At the PBEsol + Landauer transport level, S substituting for Al at the Σ3 (111)[1-10] symmetric tilt grain boundary in CsCl-type RuAl (3.24 solute atoms per nm²) (remark: the same calculation in r2SCAN missed its lab check on pure metals' clean boundaries; the functionals differ widely on the added resistance; may not be converged) shows a specific resistance added to the clean boundary's of 0.1 fΩ m², a specific resistance of 1.60 fΩ m², a mean electron reflection probability of 68.9 % and a Landauer conductance per area of 0.4313 ×10¹⁵ S/m².

At the r2SCAN + Landauer transport level, O at the Σ11 (113)[1-10] symmetric tilt grain boundary in fcc Rh (interstitial, 2.78 solute atoms per nm²) (remark: this method missed its lab check on pure metals' clean boundaries) shows a specific resistance added to the clean boundary's of 0.1 fΩ m², a specific resistance of 0.294 fΩ m², a mean electron reflection probability of 41.0 % and a Landauer conductance per area of 1.393 ×10¹⁵ S/m².

At the r2SCAN + Landauer transport level, H at the Σ5 (001) twist grain boundary in bcc Mo (interstitial, 1.01 solute atoms per nm²) (remark: this method missed its lab check on pure metals' clean boundaries; may not be converged) shows a specific resistance added to the clean boundary's of 0.030 fΩ m², a specific resistance of 1.15 fΩ m², a mean electron reflection probability of 58.7 % and a Landauer conductance per area of 0.5112 ×10¹⁵ S/m².

According to PBEsol + Landauer transport, Si in fcc Ir (at the Σ3 (111)[1-10] coherent twin STGB) (substitutional solute on the Ir site, 3.12 atoms nm⁻²) (remark: the same calculation in r2SCAN missed its lab check on pure metals' clean boundaries; may not be converged) has a specific resistance added to the clean boundary's of 0.292 fΩ m², a specific resistance of 0.388 fΩ m², a mean electron reflection probability of 42.6 % and a Landauer conductance per area of 1.097 ×10¹⁵ S/m².